HSE gives an As interstitial defect (As_i) in cubic scandium oxide [Ia-3] (remark: the guest may have taken a host atom's site) a nearest-neighbour distance d_NN of As (neighbour: Sc), charge -3 of 2.38 angstrom.